Calculated properties

According to rev-vdW-DF2, the reaction AlH3(N(CH3)3)* → AlH2(N(CH3)3)* + H* on Al/Co-terminated CoAl(110) precovered with 14.3 Al per nm² (supercell area of 0.91 nm²) (remark: the barrier may be too high, as the path starts above the reactants' lowest state) has an Al-H separation at the saddle point for the dissociating bond of 2.09 Å, a rigid-slab imaginary frequency at the first-order saddle point, given as a positive number of 198 cm-1 and a ΔZPE‡ (forward) of -0.06 eV.